Computed values

According to GFN1-xTB (tight binding), Al2GaP2As (I4mm) (+1.5% biaxial strain in the (110) plane) has a mean atomic volume of 17.8 Å³/atom.
According to r²SCAN, Ca3HfTiMnO9 (P3m1, no. 156) (remark: doubtful) has an electron effective mass of 0.74 m0.